Calculated properties

* Hf2ZrTiO8 (space group I-42m): GGA-PBEsol hole effective mass mh* harmonically averaged over directions 1.544 m_e
* Sc2In2GaN5 (space group R3m, no. 160): TPSS (remark: doubtful) hole effective mass mh* harmonically averaged over directions 0.448 m_e
* Sc5InN6 (space group Cmmm), -1% biaxial strain in the (100) plane: GGA-PBE hole effective mass mh* harmonically averaged over directions 0.343 m_e, total energy per atom referenced to zero strain 3.158 meV atom⁻¹, mean in-plane stress (negative in compression) -4.168 GPa
* HgCl (space group I4/mmm), -2% biaxial strain in the (100) plane: r2SCAN+D3(BJ) (remark: doubtful) hole effective mass mh* harmonically averaged over directions 1.088 m_e
* Ba2SrTi3O9 (space group P3m1, no. 156): GGA-PBE hole effective mass mh* harmonically averaged over directions 1.419 m_e, Hill shear modulus 41.80 GPa, Hill Young's modulus EH 110.4 GPa, C11 236.1 GPa, C12 67.56 GPa
* LiNCO (space group R3m, no. 160): LDA (remark: doubtful) hole effective mass mh* harmonically averaged over directions 2.017 m_e
* Zr3TiO8 (space group Amm2, no. 38), under an applied pressure of 4 GPa: LDA (remark: doubtful) hole effective mass mh* harmonically averaged over directions 1.641 m_e
* InAlSb2 (space group Cm): optB88-vdW hole effective mass mh* harmonically averaged over directions 0.100 m_e
* FePb2TaO6 (space group Fm-3m, no. 225), in the unit cell of ScPb2TaO6: GGA-PBE (remark: doubtful) hole effective mass mh* harmonically averaged over directions 0.710 m_e
* CsPbI3 (space group P4/mbm, no. 127): r²SCAN hole effective mass mh* harmonically averaged over directions 0.227 m_e
* SnGeSe4 (space group I-4), +0.75% biaxial strain in the (001) plane: GGA-PBE hole effective mass mh* harmonically averaged over directions 0.508 m_e, total energy per atom referenced to zero strain 0.077 meV atom⁻¹, mean in-plane stress (negative in compression) 0.076 GPa
* InGaN2 (space group Pmn21): LAK (remark: doubtful) hole effective mass mh* harmonically averaged over directions 0.304 m_e
* monoclinic AlNbO4 (space group C2/m, no. 12), (100) in-plane biaxial strain of +4.5%: GGA-PBE (remark: doubtful) hole effective mass mh* harmonically averaged over directions 3.778 m_e
* BeZn3O4 (space group P3m1, no. 156): GGA-PBEsol hole effective mass mh* harmonically averaged over directions 0.702 m_e
* K2Pb2PSb (space group P3m1, no. 156): rev-vdW-DF2 hole effective mass mh* harmonically averaged over directions 0.269 m_e, Hill shear modulus 12.35 GPa, Hill Young's modulus EH 30.99 GPa, C11 41.64 GPa, C12 13.97 GPa
* Sc2AlN3 (space group Immm, no. 71), (001) in-plane biaxial strain of +3%: r2SCAN+rVV10 hole effective mass mh* harmonically averaged over directions 0.443 m_e, total energy per atom referenced to zero strain 28.94 meV atom⁻¹, mean in-plane stress (negative in compression) 14.31 GPa
* tetragonal PbTiO3 (space group P4mm, no. 99), -3.6% (110) biaxial strain, out-of-plane dimension fixed: r²SCAN hole effective mass mh* harmonically averaged over directions 0.462 m_e, total energy per atom referenced to zero strain 26.65 meV atom⁻¹, mean in-plane stress (negative in compression) -9.875 GPa
* HfZrTi2O8 (space group Cmm2), +1% uniaxial strain along [100], other dimensions held: AM05 hole effective mass mh* harmonically averaged over directions 2.295 m_e
* In3GaSe2S2 (space group P3m1, no. 156), (0001) in-plane biaxial strain of -2%: PBE+D3(BJ) hole effective mass mh* harmonically averaged over directions 0.267 m_e, total energy per atom referenced to zero strain 6.465 meV atom⁻¹, mean in-plane stress (negative in compression) -1.958 GPa
* HfSi6C7 (space group R3m, no. 160): GGA-PBE hole effective mass mh* harmonically averaged over directions 0.823 m_e
* MgZn3O4 (space group Cc, no. 9), (001) in-plane biaxial strain of -1%: LDA hole effective mass mh* harmonically averaged over directions 0.708 m_e, total energy per atom referenced to zero strain 1.083 meV atom⁻¹, mean in-plane stress (negative in compression) -1.520 GPa
* Zn4SeTe3 (space group P4mm, no. 99): LDA hole effective mass mh* harmonically averaged over directions 0.254 m_e, Hill shear modulus 15.60 GPa, Hill Young's modulus EH 38.68 GPa
* MgZnSe2 (space group P3m1, no. 156): mBJ hole effective mass mh* harmonically averaged over directions 0.596 m_e
* Cs2ClBr (space group Fm-3m, no. 225): WC hole effective mass mh* harmonically averaged over directions 1.143 m_e
* CdZn3S4 (space group P3m1), -1% biaxial strain in the (0001) plane: GGA-PBEsol hole effective mass mh* harmonically averaged over directions 0.475 m_e, total energy per atom referenced to zero strain 1.908 meV atom⁻¹, mean in-plane stress (negative in compression) -1.376 GPa
* Mo4S7Se (space group P3m1), at 3 GPa: optB88-vdW hole effective mass mh* harmonically averaged over directions 0.791 m_e
* alpha-BiFeO3, (0001) in-plane biaxial strain of +2.4%: GGA-PBEsol (remark: doubtful) hole effective mass mh* harmonically averaged over directions 4.106 m_e
* cubic K2SiF6 (space group Fm-3m, no. 225), uniaxial strain ∥ [001]: +1.6%: BLYP (remark: doubtful) hole effective mass mh* harmonically averaged over directions 5.046 m_e
* Ga4P2AsSb (space group I-4, no. 82), +1.6% (110) biaxial strain, out-of-plane dimension fixed: GGA-PBEsol hole effective mass mh* harmonically averaged over directions 0.101 m_e, total energy per atom referenced to zero strain 5.682 meV atom⁻¹, mean in-plane stress (negative in compression) 2.597 GPa
* BaPbTiSnO6 (space group P42/mmc, no. 131), uniaxial strain ∥ [001]: -0.8%: GGA-PBE (remark: doubtful) hole effective mass mh* harmonically averaged over directions 1.607 m_e
* Cs2Ge2Cl3Br3 (space group Cm, no. 8), under an applied pressure of 2 GPa: GGA-PBE hole effective mass mh* harmonically averaged over directions 0.070 m_e
* K4PbTe3 (space group I4/mcm, no. 140), in the unit cell of Tl4PbTe3: GGA-PBEsol hole effective mass mh* harmonically averaged over directions 0.149 m_e